Calculated properties

rhombohedral KNdTe2 [#166] by HSE (remark: 4f levels left out) -> calculated smallest direct band-gap energy E_g,dir 2.68 eV
ThOI2 [Cmcm] by r²SCAN+rVV10 -> calculated smallest direct band-gap energy E_g,dir 3.36 eV
tetragonal Li3Mg2BiTe2 [#119] by HSE -> calculated smallest direct band-gap energy E_g,dir 2.16 eV
CsZrSnF7 [P-1] by r²SCAN -> calculated smallest direct band-gap energy E_g,dir 4.88 eV
orthorhombic Na2SnS2 [#62] by HSE -> calculated smallest direct band-gap energy E_g,dir 2.46 eV
monoclinic BaBeS2 [#14] by HSE -> calculated smallest direct band-gap energy E_g,dir 3.61 eV
β-lithium gallate by HSE -> calculated smallest direct band-gap energy E_g,dir 5.12 eV; vs experiment: band gap 5.2 eV
orthorhombic LiBr·H2O [#63] by r²SCAN -> calculated smallest direct band-gap energy E_g,dir 5.15 eV
TlAsS2 [P21/c] by HSE -> calculated smallest direct band-gap energy E_g,dir 2.39 eV; vs experiment: band gap 1.8 eV (lorandite)
tetragonal Sr3Sc2O6 [#139] by r²SCAN -> calculated smallest direct band-gap energy E_g,dir 3.03 eV
rhombohedral RbNaB2O4 [#155] by r²SCAN -> calculated smallest direct band-gap energy E_g,dir 4.45 eV
KBrO3 [R3m] by HSE -> calculated smallest direct band-gap energy E_g,dir 5.20 eV
triclinic Zn2GaSe3Cl [#1] by LDA -> calculated smallest direct band-gap energy E_g,dir 1.50 eV
tetragonal NaLiS [#129] by HSE -> calculated smallest direct band-gap energy E_g,dir 4.20 eV, density 1.97 g/cc, E_hull (compound itself excluded from the hull) -8 meV atom⁻¹
monoclinic TlSbO2 [#9] by r²SCAN -> calculated smallest direct band-gap energy E_g,dir 2.21 eV
trigonal NaLiTiF6 [#149] by HSE -> calculated smallest direct band-gap energy E_g,dir 7.28 eV
tetragonal CsCaSb [#129] by HSE -> calculated smallest direct band-gap energy E_g,dir 2.52 eV
tetragonal tin disulfide [#137] by HSE -> calculated smallest direct band-gap energy E_g,dir 2.05 eV; vs experiment: SnS2 (CdI2 type (C6), P-3m1): smallest direct gap 2.88 eV (direct transition, optical absorption)
orthorhombic tantalum oxytrifluoride [#63] by HSE -> calculated smallest direct band-gap energy E_g,dir 5.22 eV
monoclinic Tl2Cu2SiO4 [#15] by HSE -> calculated smallest direct band-gap energy E_g,dir 2.93 eV
omeiite (OsAs2) [Pnnm] by HSE -> calculated smallest direct band-gap energy E_g,dir 1.61 eV
monoclinic LiOH·H2O [#12] by HSE -> calculated smallest direct band-gap energy E_g,dir 6.77 eV
cubic Cs2ICl [#225] by HSE -> calculated smallest direct band-gap energy E_g,dir 5.72 eV
monoclinic Rb2Na3AlO4 [#5] by HSE -> calculated smallest direct band-gap energy E_g,dir 4.07 eV